r2SCAN gives RaPd₂Ge (radium palladium germanide) [#59] a crystal density of 8.66 g/cm³, a ΔE vs. competing phases of 1 meV/atom, a cohesive energy E_c of 4.04 eV atom⁻¹ and an electronic DOS g(E_F) of 0.40 per eV per atom.
r2SCAN gives intermetallic TiIrAl [#189] a crystal density of 9.80 g/cm³, a ΔE vs. competing phases of 17 meV/atom, a cohesive energy E_c of 6.08 eV atom⁻¹ and an electronic DOS g(E_F) of 0.18 per eV per atom.
r2SCAN gives Zn(N₃)₂ [#122] a crystal density of 1.92 g/cm³, a ΔE vs. competing phases of 458 meV/atom and a cohesive energy E_c of 3.88 eV atom⁻¹.
r²SCAN+rVV10 predicts that EuCl₉ (europium chloride) [#148] has a crystal density of 2.75 g/cm³, a ΔE vs. competing phases of 134 meV/atom and a cohesive energy E_c of 2.37 eV atom⁻¹.
r2SCAN gives LiCaGa3 [R-3m] a crystal density of 4.59 g/cm³, a ΔE vs. competing phases of 0 meV/atom, a cohesive energy E_c of 2.94 eV atom⁻¹ and an electronic DOS g(E_F) of 0.12 per eV per atom.
r2SCAN predicts that MnPdAs₂ (manganese palladium arsenide) [#164] has a crystal density of 7.51 g/cm³, a ΔE vs. competing phases of 59 meV/atom, a cohesive energy E_c of 3.62 eV atom⁻¹ and an electronic DOS g(E_F) of 0.44 per eV per atom.
r²SCAN+rVV10 predicts that SnGeSe₂ [#26] has a crystal density of 5.73 g/cm³, a ΔE vs. competing phases of 21 meV/atom and a cohesive energy E_c of 3.57 eV atom⁻¹.
r2SCAN gives La4RuS3 [Pm-3m] a crystal density of 6.11 g/cm³, a ΔE vs. competing phases of 48 meV/atom, a cohesive energy E_c of 5.70 eV atom⁻¹ and an electronic DOS g(E_F) of 0.70 per eV per atom.
r²SCAN+rVV10 predicts that CsTa₃Te₃ (cesium tantalum telluride) [#11] has a crystal density of 8.18 g/cm³, a cohesive energy E_c of 5.32 eV atom⁻¹ and an electronic DOS g(E_F) of 0.499 per eV per atom.
r2SCAN gives SmCuZnAs₂ (samarium copper zinc arsenide) [#156] a crystal density of 7.12 g/cm³ and a ΔE vs. competing phases of -2 meV/atom.
r²SCAN+rVV10 gives RbKTe₂ (rubidium potassium telluride) [#189] a crystal density of 3.55 g/cm³, a ΔE vs. competing phases of 28 meV/atom and a cohesive energy E_c of 2.69 eV atom⁻¹.
r2SCAN predicts that PbHfF₆ (lead hafnium fluoride) [#67] has a crystal density of 7.42 g/cm³, a ΔE vs. competing phases of -14 meV/atom and a cohesive energy E_c of 5.35 eV atom⁻¹.